Simulation summary

r2SCAN+rVV10 predicts that one Ne atom in amorphous organosilica (SiCOH) with a quarter of its siloxane linkages replaced by Si-CH₂-Si (represented by Si₃₂C₁₆O₄₈H₃₂) (saddle-point configuration, bottleneck ring of one model cell (8 Si, 2 C, 6 O), center-to-nearest-atom distance 1.51 Å in the undisturbed glass, minimum contact distance 2.34 Å (Ne···H)) (remark: the glass is a bond-switching model) has a highest harmonic vibrational wavenumber of the guest in the rigid glass of 210 cm⁻¹ and a 2nd highest guest harmonic frequency in the frozen-host approximation of 100 cm⁻¹.

r2SCAN+rVV10 gives one H2O molecule in amorphous SiOCN with 11% H (modelled as Si40O40N18C10H14) (at one cell's bottleneck, in a ring of 10 Si, 3 C, 2 N and 5 O atoms, centred 2.29 Å from the nearest atom of the undisturbed glass, closest contact H to O 1.59 Å, at the transition state) (remark: the glass is a bond-switching model; for the intact gas, which may also react with the glass) a harmonic wavenumber ν̃ of the 7th highest guest mode in a rigid glass matrix of 340 cm⁻¹ and a harmonic wavenumber ν̃ of the 8th highest guest mode in a rigid glass matrix of 160 cm⁻¹.

r2SCAN+rVV10 gives one Cl2 molecule in amorphous sp²-bonded BN (at one cell's lowest site, centred 3.04 Å from the nearest atom of the undisturbed glass, closest contact Cl to B 3.05 Å, at rest) (remark: the glass is a bond-switching model; for the intact gas, which may also react with the glass) a highest harmonic vibrational wavenumber of the guest in the rigid glass of 500 cm⁻¹, a 2nd highest guest harmonic frequency in the frozen-host approximation of 150 cm⁻¹, a 3rd highest harmonic vibrational wavenumber of the guest in the rigid glass of 140 cm⁻¹, a harmonic wavenumber ν̃ of the 4th highest guest mode in a rigid glass matrix of 100 cm⁻¹, a harmonic wavenumber ν̃ of the 5th highest guest mode in a rigid glass matrix of 60 cm⁻¹ and a harmonic wavenumber ν̃ of the 6th highest guest mode in a rigid glass matrix of 50 cm⁻¹.

r2SCAN+rVV10 gives one NH3 molecule in amorphous SiBCN containing 8 atomic percent hydrogen (modeled as Si₂₈B₂₄N₅₄C₈H₁₀) (static structure, most stable location in one simulation box, center-to-nearest-atom distance in undisturbed glass: 2.45 Å, shortest contact: H···N 1.75 Å) (remark: the glass is a bond-switching model; for the intact gas, which may also react with the glass) a harmonic wavenumber ν̃ of the 7th highest guest mode in a rigid glass matrix of 1000 cm⁻¹, a harmonic wavenumber ν̃ of the 8th highest guest mode in a rigid glass matrix of 880 cm⁻¹, a harmonic wavenumber ν̃ of the 9th highest guest mode in a rigid glass matrix of 510 cm⁻¹, a harmonic wavenumber ν̃ of the 10th highest guest mode in a rigid glass matrix of 420 cm⁻¹, a harmonic wavenumber ν̃ of the 11th highest guest mode in a rigid glass matrix of 320 cm⁻¹ and a harmonic wavenumber ν̃ of the 12th highest guest mode in a rigid glass matrix of 220 cm⁻¹.

r2SCAN+rVV10 predicts that one Xe atom in SiO₂ (amorphous, Si:OH = 6:1, model formula Si₃₆O₇₅H₆) (static structure, most stable location in one simulation box, center-to-nearest-atom distance in undisturbed glass: 2.97 Å, shortest contact: Xe···O 3.22 Å) (remark: the glass is a bond-switching model) has a highest harmonic vibrational wavenumber of the guest in the rigid glass of 90 cm⁻¹, a 2nd highest guest harmonic frequency in the frozen-host approximation of 60 cm⁻¹ and a 3rd highest harmonic vibrational wavenumber of the guest in the rigid glass of 50 cm⁻¹.

r2SCAN+rVV10 predicts that one NH3 molecule in densified form of amorphous SiO₂ (at the saddle point of the hop through one cell's limiting aperture, a ring window of 6 Si and 6 O atoms, centered 2.05 Å from the closest atom of the undeformed glass, nearest contact H–O 1.70 Å) (remark: the glass is a bond-switching model; a lower path may be missing) has a harmonic wavenumber ν̃ of the 7th highest guest mode in a rigid glass matrix of 860 cm⁻¹, a harmonic wavenumber ν̃ of the 8th highest guest mode in a rigid glass matrix of 770 cm⁻¹, a harmonic wavenumber ν̃ of the 9th highest guest mode in a rigid glass matrix of 560 cm⁻¹, a harmonic wavenumber ν̃ of the 10th highest guest mode in a rigid glass matrix of 470 cm⁻¹ and a harmonic wavenumber ν̃ of the 11th highest guest mode in a rigid glass matrix of 310 cm⁻¹.

r2SCAN+rVV10 predicts that one H2O molecule in phosphosilicate glass with one P to eight Si (modelled as Si32P4O74) (at one cell's bottleneck, in a ring of 6 Si, 1 P and 7 O atoms, centred 2.32 Å from the nearest atom of the undisturbed glass, closest contact H to O 2.05 Å, at the transition state) (remark: the glass is a bond-switching model; one of the path's saddles is unconfirmed, so the barrier may be too low) has a highest harmonic vibrational wavenumber of the guest in the rigid glass of 3860 cm⁻¹, a 2nd highest guest harmonic frequency in the frozen-host approximation of 3760 cm⁻¹, a 3rd highest harmonic vibrational wavenumber of the guest in the rigid glass of 1620 cm⁻¹, a harmonic wavenumber ν̃ of the 4th highest guest mode in a rigid glass matrix of 440 cm⁻¹, a harmonic wavenumber ν̃ of the 5th highest guest mode in a rigid glass matrix of 290 cm⁻¹ and a harmonic wavenumber ν̃ of the 6th highest guest mode in a rigid glass matrix of 260 cm⁻¹.

r2SCAN+rVV10 predicts that one Xe atom in fluorosilicate glass (SiOF) with 7% F (modelled as Si36F8O68) (at one cell's lowest site, centred 3.61 Å from the nearest atom of the undisturbed glass, closest contact Xe to F 3.64 Å, at rest) (remark: the glass is a bond-switching model) has a highest harmonic vibrational wavenumber of the guest in the rigid glass of 40 cm⁻¹, a 2nd highest guest harmonic frequency in the frozen-host approximation of 20 cm⁻¹ and a 3rd highest harmonic vibrational wavenumber of the guest in the rigid glass of 10 cm⁻¹.

r2SCAN+rVV10 predicts that one Ar atom in a-Ta₂O₅ (at the saddle point of the hop through one cell's limiting aperture, a ring window of 5 Ta and 5 O atoms, centered 1.35 Å from the closest atom of the undeformed glass, nearest contact Ar–O 2.48 Å) (remark: a learned potential made the glass; bonds of the glass change) has a highest harmonic vibrational wavenumber of the guest in the rigid glass of 320 cm⁻¹ and a 2nd highest guest harmonic frequency in the frozen-host approximation of 290 cm⁻¹.

r2SCAN+rVV10 predicts that one Kr atom in hydrogenated amorphous silicon carbonitride (a-SiCN:H, 21 at.% H, Si₄₆N₃₂C₂₆H₂₈ cell) (saddle-point configuration, bottleneck ring of one model cell (11 Si, 5 C, 6 N), center-to-nearest-atom distance 1.73 Å in the undisturbed glass, minimum contact distance 2.34 Å (Kr···H)) (remark: the glass is a bond-switching model) has a highest harmonic vibrational wavenumber of the guest in the rigid glass of 170 cm⁻¹ and a 2nd highest guest harmonic frequency in the frozen-host approximation of 60 cm⁻¹.

r2SCAN+rVV10 predicts that one CO2 molecule in amorphous Si4O5N2 (at one cell's bottleneck, in a ring of 8 Si, 4 N and 4 O atoms, centred 1.93 Å from the nearest atom of the undisturbed glass, closest contact C to O 2.29 Å, at the transition state) (remark: a learned potential made the glass; for the intact gas, which may also react with the glass) has a highest harmonic vibrational wavenumber of the guest in the rigid glass of 2400 cm⁻¹, a 2nd highest guest harmonic frequency in the frozen-host approximation of 1350 cm⁻¹, a 3rd highest harmonic vibrational wavenumber of the guest in the rigid glass of 630 cm⁻¹, a harmonic wavenumber ν̃ of the 4th highest guest mode in a rigid glass matrix of 560 cm⁻¹, a harmonic wavenumber ν̃ of the 5th highest guest mode in a rigid glass matrix of 360 cm⁻¹ and a harmonic wavenumber ν̃ of the 6th highest guest mode in a rigid glass matrix of 310 cm⁻¹.

r2SCAN+rVV10 predicts that one CH4 molecule in methyl-terminated OSG (SiCOH) with Me/Si ≈ 0.33 (Si₃₀C₁₀O₅₅H₃₀ cell) (TS at the bottleneck of a single cell, center 1.16 Å from the nearest atom of the guest-free glass, closest contact d(H···H) = 2.15 Å) (remark: the glass is a bond-switching model) has a highest harmonic vibrational wavenumber of the guest in the rigid glass of 3190 cm⁻¹, a 2nd highest guest harmonic frequency in the frozen-host approximation of 3160 cm⁻¹, a 3rd highest harmonic vibrational wavenumber of the guest in the rigid glass of 3140 cm⁻¹, a harmonic wavenumber ν̃ of the 4th highest guest mode in a rigid glass matrix of 3030 cm⁻¹, a harmonic wavenumber ν̃ of the 5th highest guest mode in a rigid glass matrix of 1560 cm⁻¹ and a harmonic wavenumber ν̃ of the 6th highest guest mode in a rigid glass matrix of 1550 cm⁻¹.